With r²SCAN, we obtain for Zr4CuSe4S4 in F-43m a minimum copper–sulfur bond distance d_min of 2.33 Å, a minimum zirconium–sulfur bond distance d_min of 2.61 Å and a minimum zirconium–selenium bond distance d_min of 2.67 Å.
With r²SCAN, we obtain for K2OsF6 in P-3m1 a minimum osmium–fluorine bond distance d_min of 1.95 Å and a minimum potassium–fluorine bond distance d_min of 2.76 Å.
Calculations on Ga3ZnY4 in Imm2 with r²SCAN yield a shortest Ga–Ga bond length of 2.58 Å, a minimum zinc–gallium bond distance d_min of 2.69 Å, a minimum yttrium–gallium bond distance d_min of 3.04 Å and a minimum yttrium–zinc bond distance d_min of 3.06 Å.
Calculations on CoCuAs in P4/nmm with r²SCAN yield a minimum cobalt–arsenic bond distance d_min of 2.35 Å and a minimum copper–arsenic bond distance d_min of 2.40 Å.
With r²SCAN+rVV10, we obtain for Ba2Cd3Bi4 in Cmce a minimum cadmium–bismuth bond distance d_min of 2.95 Å and a minimum barium–bismuth bond distance d_min of 3.63 Å.
With r²SCAN, we obtain for InPt4La2Ge3 in P-4m2 a minimum platinum–germanium bond distance d_min of 2.46 Å, a minimum platinum–indium bond distance d_min of 2.65 Å and a minimum lanthanum–platinum bond distance d_min of 3.34 Å.
Calculations on EuCu(CO3)2 in C2/c with r²SCAN+U yield a minimum carbon–oxygen bond distance d_min of 1.27 Å, a minimum copper–oxygen bond distance d_min of 1.89 Å and a minimum europium–oxygen bond distance d_min of 2.49 Å.
With r²SCAN, we obtain for ZrO2 in C2/m a minimum zirconium–oxygen bond distance d_min of 2.05 Å.
Calculations on VK2F5 in Immm with r²SCAN+U yield a minimum vanadium–fluorine bond distance d_min of 1.92 Å and a minimum potassium–fluorine bond distance d_min of 2.63 Å.
Calculations on Mg5Pd3 in I4/mcm with r²SCAN yield a shortest Mg–Mg bond length of 2.67 Å, a shortest Pd–Pd bond length of 2.67 Å and a minimum magnesium–palladium bond distance d_min of 2.70 Å.
Calculations on GaPt6Ba2Si in R-3m with r²SCAN yield a minimum platinum–silicon bond distance d_min of 2.40 Å, a minimum platinum–gallium bond distance d_min of 2.55 Å and a minimum barium–platinum bond distance d_min of 3.29 Å.
With r²SCAN+U, we obtain for RuCu2YCeSr2O10 in I4mm a minimum ruthenium–oxygen bond distance d_min of 1.92 Å, a minimum copper–oxygen bond distance d_min of 1.93 Å, a minimum cerium–oxygen bond distance d_min of 2.28 Å, a minimum yttrium–oxygen bond distance d_min of 2.33 Å and a minimum strontium–oxygen bond distance d_min of 2.73 Å.
Calculations on AlZnCoHf in F-43m with r²SCAN yield a minimum cobalt–aluminum bond distance d_min of 2.67 Å and a minimum hafnium–zinc bond distance d_min of 2.67 Å.
With r²SCAN, we obtain for La2Zn5Al3 in P-4m2 a minimum zinc–aluminum bond distance d_min of 2.49 Å, a shortest Zn–Zn bond length of 2.53 Å, a shortest Al–Al bond length of 2.64 Å and a minimum lanthanum–aluminum bond distance d_min of 3.30 Å.
With r²SCAN+U, we obtain for CoAl2F9 in C2/m a minimum aluminum–fluorine bond distance d_min of 1.78 Å and a minimum cobalt–fluorine bond distance d_min of 1.89 Å.
Calculations on Y2Ir4GeSi3 in P-4m2 with r²SCAN yield a minimum iridium–silicon bond distance d_min of 2.35 Å, a minimum iridium–germanium bond distance d_min of 2.45 Å and a minimum yttrium–iridium bond distance d_min of 3.13 Å.
With r²SCAN, we obtain for Ir3La2Si in R-3m a minimum iridium–silicon bond distance d_min of 2.59 Å and a minimum lanthanum–iridium bond distance d_min of 2.97 Å.
With r²SCAN+rVV10, we obtain for Mo6BaTe6 in P-6 a shortest Mo–Mo bond length of 2.63 Å, a minimum molybdenum–tellurium bond distance d_min of 2.81 Å and a minimum barium–tellurium bond distance d_min of 3.53 Å.
With r²SCAN, we obtain for In3PtSc8 in P63mc a minimum scandium–platinum bond distance d_min of 2.62 Å and a minimum scandium–indium bond distance d_min of 2.90 Å.
Calculations on HgBiKSe3 in P21/m with r²SCAN+rVV10 yield a minimum mercury–selenium bond distance d_min of 2.65 Å, a minimum bismuth–selenium bond distance d_min of 2.74 Å and a minimum potassium–selenium bond distance d_min of 3.32 Å.
Calculations on Ga4Cu3PdCa2 in P-4m2 with r²SCAN yield a minimum copper–gallium bond distance d_min of 2.44 Å, a minimum palladium–gallium bond distance d_min of 2.48 Å and a minimum calcium–copper bond distance d_min of 3.14 Å.
Calculations on Gd2CuSe4O12 in P21/c with r²SCAN+U yield a minimum selenium–oxygen bond distance d_min of 1.68 Å, a minimum copper–oxygen bond distance d_min of 1.91 Å and a minimum gadolinium–oxygen bond distance d_min of 2.39 Å.
Calculations on AuNaI2 in R-3m with r²SCAN+rVV10 yield a minimum gold–iodine bond distance d_min of 2.55 Å and a minimum sodium–iodine bond distance d_min of 3.15 Å.
With r²SCAN, we obtain for CrNi9Zn2 in P4/mmm a minimum chromium–nickel bond distance d_min of 2.48 Å, a shortest Ni–Ni bond length of 2.48 Å and a minimum nickel–zinc bond distance d_min of 2.49 Å.
With r²SCAN, we obtain for Al9PdBa in P63/mmc a minimum palladium–aluminum bond distance d_min of 2.57 Å and a minimum barium–aluminum bond distance d_min of 3.44 Å.
Calculations on AlTa2ZrC2 in P63/mmc with r²SCAN yield a minimum tantalum–carbon bond distance d_min of 2.17 Å, a minimum zirconium–carbon bond distance d_min of 2.34 Å and a minimum tantalum–aluminum bond distance d_min of 2.86 Å.
With r²SCAN, we obtain for ZnRb3H5 in I4/mcm a minimum zinc–hydrogen bond distance d_min of 1.65 Å and a minimum rubidium–hydrogen bond distance d_min of 2.88 Å.
Calculations on Sn3P4O14 in P-1 with r²SCAN+rVV10 yield a minimum phosphorus–oxygen bond distance d_min of 1.49 Å and a minimum tin–oxygen bond distance d_min of 2.00 Å.
Calculations on RhNi8V2 in C2/m with r²SCAN yield a minimum vanadium–nickel bond distance d_min of 2.45 Å, a shortest Ni–Ni bond length of 2.46 Å and a minimum vanadium–rhodium bond distance d_min of 2.52 Å.
Calculations on Cu3Pd2Ni in P-1 with r²SCAN yield a shortest Cu–Cu bond length of 2.53 Å, a minimum nickel–copper bond distance d_min of 2.55 Å and a minimum nickel–palladium bond distance d_min of 2.58 Å.
With r²SCAN, we obtain for Sr2Ba in Immm a minimum barium–strontium bond distance d_min of 4.35 Å.
With r²SCAN, we obtain for Nb3Er2Ge4 in Pnma a shortest Ge–Ge bond length of 2.60 Å, a minimum niobium–germanium bond distance d_min of 2.63 Å and a minimum erbium–germanium bond distance d_min of 2.83 Å.